{"formula": "gaseous SiHMe2", "case": "name: hydridodimethylsilicon", "xc": "CCSD(T)//ωB97X-D3(BJ)", "EA_ad [eV]": 0.97}
{"formula": "amorphous SiO2 with 4.1 OH per nm²", "case": "reaction O-[C5H13O2Si]* + Hf(OtBu)4 → O-Hf(OtBu)3* + [C5H13O2Si]OtBu (Hf(OtBu)4 = tetrakis(tert-butoxo)hafnium) at a full inhibitor layer of trimethoxy(propyl)silane (bound by Si(nPr)(OMe)3 + H* → SiC5H13O2* + CH4O; 2.8 per nm²), 1.45 nm² cell, gas at 10 Pa", "xc": "transition-state theory on HSE06-D3(BJ)//r2SCAN+rVV10", "remark": "not checked against measurements; from a constrained structure, not a true saddle; one patch of a glass that a learned potential made; the slab has a lower form; with estimated vibrations", "log10 k_fwd (k_fwd in s⁻¹, adsorbed reactant) at 250 °C": -46.7}
{"formula": "reaction of [NbOF4(H2O)]⁻ with HF in water to give [NbF5(OH)]⁻ and H2O", "xc": "ωB97M-V/SMD//B3LYP-D4 with no outer waters", "remark": "not checked against measurements, and ωB97M-V/SMD's mean absolute error on binding constants is 8.1 log units", "logarithm of the equilibrium constant (log_10 K) at 25 °C": 2.6, "standard Gibbs energy of reaction (Δ_rG°) at 25 °C [kJ/mol]": -15.1}
{"formula": "otherwise Br-covered Si(001)-2×1", "case": "reaction PH3(g) → PH2* + H* (dissociative adsorption) at the two atoms of one dimer (bare Si and bare Si), 2.36 nm² cell", "xc": "rev-vdW-DF2//r2SCAN+rVV10", "remark": "not checked against measurements", "adsorption energy before reaction, E(adsorbed) − E(separated) [eV]": -1.33, "reaction energy from separated reactants to product [eV]": -2.25}
{"formula": "amorphous phase of In-Ga-Zn-O with 2:3:1 cation stoichiometry", "case": "O vacancy (charge +1; the missing O was bonded to 2 Ga and 1 Zn; nearest metals Ga at 1.8 Å, Zn at 2.0 Å, In at 2.5 Å, Ga at 3.0 Å and Zn at 3.2 Å)", "xc": "HSE06 on r2SCAN geometries", "remark": "not checked against measurements; a learned potential made the glass; it may ionize in a larger cell; this form is never the stable one in HSE06", "root-mean-square width of the entire electron spin resonance spectrum arising from indium, gallium and hydrogen hyperfine interactions [mT]": 91.0, "second-moment width √M_2 of the full In, Ga and H ESR hyperfine envelope omitting the nucleus with the largest share of M_2 [mT]": 29.0, "spin participation number divided by the number of atoms in the cell (N ≈ 170)": 0.033}
{"formula": "gas-phase dissociative ionization e⁻ + ZnMe(vinyl) → ZnMe + C2H3⁺ + 2 e⁻", "xc": "B2GP-PLYP-D3(BJ)//ωB97X-D3(BJ)", "remark": "not checked against measurements", "thermochemical threshold E_th(0 K) [eV]": 12.04}
{"formula": "the reaction MoO(acac)* → MoO* + acac* on Mo(321)", "case": "acac: acetylacetonate", "xc": "optB88-vdW//rev-vdW-DF2", "remark": "the same calculation in rev-vdW-DF2 missed its lab check; the barrier may be far too high, as the path may not begin at the reactant's lowest pose; no saddle, as the path falls straight to the products", "forward barrier on the proposed reaction coordinate, measured from the adsorbed reactant [eV]": 1.30}
{"formula": "the first transition state in the aqueous cleavage of the Si-C bond of SiF-CH2 at a corner of the cage Si4(CH2)6, whose other corners bear H (a cluster model of SiC) by HF2⁻", "case": "3 further explicit waters, etchant at 1 mol/L, associative path; at this point: Si-F forms", "xc": "B3LYP-D4/C-PCM", "interatomic distance r(Si-C) for the bond to the departing group [angstrom]": 1.932, "imag. freq. (abs. value) [1/cm]": 131, "Si-F distance (forming bond) [angstrom]": 2.145, "angle of the bond being formed to the leaving-group bond [deg]": 172}
{"formula": "a-Si3N4 surface bearing 4.3 NH2 groups and 4.3 NH groups per nm²", "case": "reaction NH2* + Hacac → acac* + NH3 (Hacac = acetylacetone (enol)), cell footprint 1.16 nm², gas pressure set to 10 Pa", "xc": "transition-state theory on ωB97M-V//r2SCAN+rVV10", "remark": "r2SCAN+rVV10 missed its lab check on sticking probabilities; a higher saddle may lie on the way; an upper limit; its edge-sharing tetrahedra may be unusually reactive; one patch of a glass that a learned potential made; the slab has a lower form", "Arrhenius activation energy at 250 °C, relative to the adsorbed state [eV]": 0.88, "log10 k_fwd (k_fwd in s⁻¹, adsorbed reactant) at 250 °C": 3.1, "log10 of the probability of reaction per gas-surface collision at 250 °C": -8.0}
{"formula": "Ti-doped m-Hf0.5Zr0.5O2 (P21/c), 6.25 cat% Ti", "case": "+2% biaxial strain relative to the polar phase's (001) plane, lowest-energy orientation for this phase, one Hf15Zr15Ti2O64 SQS cell", "xc": "r²SCAN", "remark": "not checked against measurements", "smallest pseudocubic lattice constant [angstrom]": 5.126, "pseudocubic lattice parameter b_pc, with a_pc ≤ b_pc ≤ c_pc [angstrom]": 5.131, "length of the longest pseudocubic cell edge [angstrom]": 5.370}
{"formula": "Ir(CH2CHCH2)2(CH2CHCH) adsorbed on Si-terminated IrSi(011) (axes b < a < c)", "xc": "RPBE//rev-vdW-DF2", "remark": "the same calculation in rev-vdW-DF2 missed its lab check", "energy of formation from Ir(s), CH4(g) and H2(g) [eV]": 10.90}
{"formula": "aqueous reaction between the HF2⁻ anion and GeF3-H that breaks the Ge–H bond", "case": "associative pathway, 3 additional explicit waters, etchant concentration 1 mol/L", "xc": "ωB97M-V/C-PCM//B3LYP-D4", "remark": "this method missed its lab check; the change with temperature is unreliable; ωB97M-V's barriers for Ge and SiGe are far above those from measured etch rates", "per-bond log10 TST rate (rate in s⁻¹) for 1 M etchant at T = 80 °C": 5.2}
{"formula": "gas-phase dissociative ionization e⁻ + Mo(EtCp)2H2 → Mo(EtCp)2H⁺ + H + 2 e⁻", "xc": "PBE0-D3(BJ)//ωB97X-D3(BJ)", "remark": "not checked against measurements; a ground state's spin is unsure", "thermochemical threshold E_th(0 K) [eV]": 8.45}
{"formula": "vacancy-compensated Ca-doped HfO2 (monoclinic, P21/c) with 3.12% Ca on cation sites and 1.56% vacancies on O sites", "case": "-2% biaxial strain relative to the polar phase's (111) plane, lowest-energy orientation for this phase, one Hf31CaO63 SQS cell", "xc": "r2SCAN+rVV10", "remark": "not checked against measurements; the monoclinic phase is strongly distorted", "smallest pseudocubic lattice constant [angstrom]": 5.025, "pseudocubic lattice parameter b_pc, with a_pc ≤ b_pc ≤ c_pc [angstrom]": 5.139, "length of the longest pseudocubic cell edge [angstrom]": 5.341}
{"formula": "the reaction hfac* + CH3OH* → Hhfac* + CH3O* on Rh(111)", "case": "Hhfac: hexafluoroacetylacetone (enol), hfac: hexafluoroacetylacetonate", "xc": "harmonic transition-state theory on RPBE//rev-vdW-DF2", "remark": "no saddle was found on the path", "log10 of the reverse reaction rate per site in s⁻¹ at unit coverages and 300 °C": 11.0}
{"formula": "orthorhombic titanium disilicide", "sg": "Fddd, no. 70", "case": "Cl bound to the Ti vacancy, Cl coordinated by 4 Ti and 6 Si, one Si displaced from its lattice site onto the Ti sublattice", "xc": "r2SCAN+rVV10 on rescaled r2SCAN geometries", "remark": "not checked against measurements", "E_b of interstitial Cl to the vacancy (no ZPE, E_b > 0 for attraction) [eV]": 2.72, "trapping energy of interstitial chlorine at the vacancy (positive if trapping is favourable, including r2SCAN zero-point energy) [eV]": 2.72}
{"formula": "gas-phase reaction GeH3(OtBu) → GeH3 + OtBu", "xc": "a collision-limit estimate on PBE0-D3(BJ)", "remark": "not checked against measurements", "log10 of the upper limit to the high-pressure-limit rate constant (s⁻¹) at 200 °C": -19.6, "log10 of the upper limit to the high-pressure-limit rate constant (s⁻¹) at 300 °C": -13.0, "log10 of the upper limit to the high-pressure-limit rate constant (s⁻¹) at 400 °C": -8.3}
{"formula": "V_N near the Al0.25Ga0.75N/GaN(0001) interface, with the Al0.25Ga0.75N pseudomorphic", "case": "6.2 Å into GaN from interface 2, N-polarity (000-1) face of GaN touching Al0.25Ga0.75N, 4 bonds to Ga", "xc": "HSE06", "remark": "one site in one model; this method missed its lab check", "defect effective U parameter centered on charge state +2 [eV]": -0.09, "defect effective U parameter centered on charge state +1 [eV]": 2.70, "defect effective U parameter centered on charge state 0 [eV]": 0.07}
{"formula": "gas-phase dissociative ionization e⁻ + ZnCl(NEt2) → Zn(NEt2) + Cl⁺ + 2 e⁻", "xc": "r2SCAN-D4//ωB97X-D3(BJ)", "remark": "not checked against measurements", "thermochemical threshold E_th(0 K) [eV]": 17.65}
{"formula": "clean W(110) surface", "case": "reaction AlMe3 → AlMe2* + Me* (AlMe3 = trimethylaluminium) at a full inhibitor layer of butanethiol (bound by BuSH → C4H9* + S* + ½ H2; 2.7 per nm²), less one molecule per cell,, supercell area of 1.48 nm²", "xc": "r2SCAN+rVV10", "remark": "not checked against measurements", "reaction energy from the separated reactants to the adsorbed products [eV]": -2.28}
{"formula": "solid In(hfac)(Me)2", "case": "molecular crystal, sp. gr. I41/a, Z_prim = 8, one ordered configuration of the disordered crystal", "xc": "r2SCAN-D4//rev-vdW-DF2", "remark": "the same calculation in rev-vdW-DF2 missed its lab check on differences between like compounds; the volume may be wrong, to judge by measurements; a free molecule has an imaginary mode", "ΔE_sub (static, no vibrations) [kJ/mol]": 91.0, "ΔH_sub(298 K) [kJ/mol]": 84.7, "D4 term of the sublimation energy excluding zero-point and thermal effects [kJ/mol]": 46.2}
{"formula": "HfO2", "sg": "P21/c", "case": "baddeleyite structure, axes a < b < c, β = 100°, in uniaxial strain normal to (100), lateral lattice held", "xc": "RPBE", "remark": "not checked against measurements; in r2SCAN an instability sets in before the peak; the crystal gives way abruptly", "ideal strength with lateral strains fixed at zero (first peak in true stress) [GPa]": 21.2, "nominal tensile strain at the stress maximum [%]": 7.9}
{"formula": "bare RuAl(110)", "case": "C atom (in C8H12Pt; bonded to 2 H and Pt, and to Ru of the surface) of reacted Pt(MeCp)Me3 (split into C8H12Pt (on Al and Ru), CH3 (on Al and Ru) and H (on Ru)), coverage 1.00 per nm²", "xc": "r2SCAN+rVV10", "remark": "other products may be lower", "r(C-H) [angstrom]": 1.09, "r(C-Pt) [angstrom]": 1.98, "C–Ru(surf) bond length [angstrom]": 2.09, "vertical offset Δz from the highest non-H atom of the pre-adsorption surface [angstrom]": 2.3}
{"formula": "cubic silicon carbide", "sg": "F-43m, no. 216", "case": "1/6[11-2](111) slip, glide set, p-type, free carriers 10×10²⁰ /cm³", "xc": "PBEsol on r2SCAN geometries", "remark": "not checked against measurements", "unstable stacking fault energy γ_usf with relaxation only normal to the slip plane [mJ/m²]": 2441, "generalised stacking fault energy at complete slip, with relaxation restricted to the normal direction [mJ/m²]": -11.6}
{"formula": "amorphous phase of In-Ga-Zn-O with 3:1:2 cation stoichiometry", "case": "O atom (neighbours Ga at 1.88 Å (which has 4 O), Ga at 1.89 Å (4 O), Ga at 1.90 Å (3 O); 3.1 Å from the defect) at an O vacancy (charge +1; the missing O was bonded to 2 In, 1 Ga and 1 Zn; nearest metals Ga at 1.8 Å, In at 2.2 Å, In at 2.6 Å, Zn at 2.7 Å and Ga at 3.7 Å)", "xc": "r²SCAN", "remark": "not checked against measurements; a learned potential made the glass; it may ionize in a larger cell; this form is never the stable one in HSE06", "isotropic hyperfine interaction constant of the ¹⁷O nucleus [MHz]": -65.6, "principal value of A(¹⁷O) with the smallest magnitude [MHz]": -56.0, "¹⁷O hyperfine coupling A_yy (intermediate-magnitude principal value) [MHz]": -56.3, "¹⁷O hyperfine coupling A_zz (largest-magnitude principal value) [MHz]": -84.4}
{"formula": "adsorbed rhodium cluster of 2 atoms on clean α-Al2O3(0001)", "case": "best structure from the search, no reaction with the substrate", "xc": "rev-vdW-DF2", "remark": "the same calculation in r2SCAN+rVV10 missed its lab check; the flat form isn't level", "binding energy per atom relative to isolated adatoms (positive = bound) [eV]": 0.70, "detachment energy of one atom to an isolated adatom [eV]": 1.41, "energy per atom above the bulk-metal reference [eV]": 3.11, "binding energy per atom relative to free atoms (positive = bound) [eV]": 3.00}
{"formula": "aqueous cleavage of the Si-O bond of Si(OH)3-OSO2OH (a cluster model of SiO2 in sulfuric acid) by water (helped by H3PO4)", "case": "associative pathway, 3 additional explicit waters, etchant concentration 1 mol/L", "xc": "B3LYP-D4/C-PCM", "remark": "this method missed its lab check", "Gibbs free energy rise ΔG (25 °C, between the two barrier-defining points of ωB97M-V) [kJ/mol]": 51.9}
{"formula": "the reaction SiH4* + Cl* → SiH3* + HCl* on Cu(111)", "xc": "optB88-vdW//rev-vdW-DF2", "remark": "the same calculation in rev-vdW-DF2 missed its lab check", "barrier height from the separately adsorbed reactants [eV]": 0.92}
{"formula": "substitutional N at the O site in low-density amorphous InGaZnO4 (ρ = 4.75 g/cm³)", "case": "O site originally coordinated by Ga (1.82 Å) and two In (2.15 and 2.16 Å)", "xc": "HSE06 (relaxed in HSE06)", "remark": "a learned potential made the glass; not checked against measurements, and a related check on crystals missed; the RPA puts such levels lower in energy; one site in one model", "(−/+) level's depth below the conduction band minimum [eV]": 1.35}
{"formula": "gaseous FeBr2(CO)⁺", "case": "sextet, cation of: dibromo(carbonyl)iron", "xc": "ωB97M-V//ωB97X-D3(BJ)", "remark": "the quartet is spin-contaminated, so the true gap may differ much", "E_el(quartet) − E_el(sextet) [eV]": 0.34}
{"formula": "gas-phase dissociative ionization e⁻ + GaMe(NMe2) → Ga(NMe2)⁺ + CH3 + 2 e⁻", "xc": "r2SCAN-D4//ωB97X-D3(BJ)", "remark": "not checked against measurements", "thermochemical threshold E_th(0 K) [eV]": 8.43}
{"formula": "the reaction NH3* → NH2* + H* on Ni/Si-terminated NiSi(111)", "xc": "rev-vdW-DF2", "remark": "this method missed its lab check", "forward activation barrier from the adsorbed reactant [eV]": 0.72, "E_TS − E(gas-phase reactant) [eV]": -0.45}